According to MACE-MPA-0 (machine-learned potential), ZrNiCuAl (space group F-43m) has a G_VRH of 49.70 GPa, a polycrystalline Young's modulus (Hill) of 133.7 GPa, an elastic constant C11 of 189.8 GPa, an elastic constant C12 of 120.6 GPa, an elastic constant C44 of 63.38 GPa and a Poisson's ratio νH in the Hill approximation of 0.345.
According to DFT-LDA, chalcopyrite LiGaTe2 has a V/N of 28.1 Å3/atom.